First-principles data

Q: What does rev-vdW-DF2 on r²SCAN+rVV10 geometries give for one CH4 molecule on free-standing monolayer h-BN with a ten-atom hole (two fused rings) whose 8 rim atoms each carry one H (the relaxed defect's two sides differ, and one is called the upper) (remark: r2SCAN+rVV10 missed its lab check on the few such cases measured; partly strain, at r2SCAN+rVV10's lattice constant)?
A: The barrier to pass through the sheet from its deepest physisorption well is 0.43 eV.